DFT results

| Formula | Space group | System | Theory | Remark | Energy relative to the Pca21 structure [meV/atom] |
|---|---|---|---|---|---|
| CoAsS | Pmn21 | started as Pmn21 | revTPSS | doubtful: it includes the strain energy of another functional's geometry | 14.68 |
| chalcopyrite BeSiN2 | I-42d | - | DFT (r2SCAN) | - | -108.7 |